PBE+rVV10L gives In4YGaAl6N12 (P1) (remark: doubtful: it includes the strain energy of another functional's geometry) a formation energy referenced to the Cm phases of In₂GaAl₃N₆ and In₂YAl₃N₆ of -0.028 meV/atom.